Crystal; Symmetry; Case; Functional; Remark; γ_surf [J m-2]
CeTeCl; P4/nmm; (100) surface, 6.6 Å film; PBEsol+D3(BJ); doubtful: it includes the strain energy of another functional's geometry; 0.84
Be1 Te3 Zn2; Imm2; (100) surface, 4.2 Å film; r²SCAN+rVV10; doubtful: it includes the strain energy of another functional's geometry; 0.38
Cr1 Ti5; Cmmm; (100) surface, 4.5 Å film; r2SCAN meta-GGA; -; 1.97
Au5Ag4Al; P4/mmm; (110) surface, 4.2 Å film; r2SCAN meta-GGA; -; 1.03
ullmannite-type IrBiTe; -; (001) surface, 16.3 Å film; DFT (PBEsol); -; 1.00
Nb2WMo8; C2/m; (001) surface, 20.4 Å film; r2SCAN meta-GGA; -; 3.32
Cu4 La1 Sc1; P6/mmm; (10-10) surface, 11.0 Å film; r²SCAN+rVV10; -; 1.68
B4 Fe3; Immm; (010) surface, 4.4 Å film; DFT (PBEsol); -; 3.14
Al4 As3 Ga1 P2; R3m; (11-20) surface, 5.9 Å film; r²SCAN+SOC; -; 0.94
C5 Ta3 W2; Immm; (001) surface, 15.5 Å film; DFT (PBEsol); -; 2.81
Pt2 Si1 Sr1; P6222; (11-20) surface, 10.3 Å film; HSE12s; doubtful: it includes the strain energy of another functional's geometry; 1.33
C2 Ga1 Sb1 Sc4; P-6m2; (11-20) surface, 5.0 Å film; r2SCAN meta-GGA; -; 1.54
Y2Pt2Bi; P4/mbm; (100) surface, 11.8 Å film; HSE03+SOC; doubtful: it includes the strain energy of another functional's geometry; 1.19
Al2 In1 N5 Sc2; Imm2; (010) surface, 8.8 Å film; r2SCAN meta-GGA; -; 1.07
Sn1 Te5; P2/m; (100) surface, 21.9 Å film; optB86b-vdW; doubtful: it includes the strain energy of another functional's geometry; 0.43
N2 Ti1 Zr1; I41/amd; (001) surface, 10.9 Å film; PET-OMAD-S (machine-learned potential); -; 1.39
As1 Ga2 P1; R-3m; (0001) surface, 13.0 Å film; PET-OMAD-S (machine-learned potential); -; 1.08
NbPd2; I4/mmm; (100) surface, 6.7 Å film; MACE-MPA-0 (machine-learned potential); -; 2.12
Cd2 S5 Zn3; Cm; (010) surface, 7.8 Å film; WC; doubtful: it includes the strain energy of another functional's geometry; 0.53
Mg4 Sr1; I4/m; (001) surface, 10.6 Å film; HISS; doubtful: it includes the strain energy of another functional's geometry; 0.58
O1 Sc3 Sn1; P4/mbm; (100) surface, 12.3 Å film; DFT (PBEsol); -; 1.36
Au1 Cs1 Se3; C2/c; (001) surface, 3.5 Å film; DFT (PBEsol); -; 0.14
CoNiCu2; P-6m2; (11-20) surface, 3.7 Å film; r2SCAN meta-GGA; -; 2.14
Ge1 Ni1 Pt5 Si2; I-4m2; (100) surface, 7.8 Å film; DFT (PBEsol); -; 1.59